Computed values

compound	symmetry	functional	mean shift of ²⁹Si [ppm]
Cu2SiO3	No. 36	an NMR calculation (GIPAW in r2SCAN-L, calibrated on measured shifts)	-99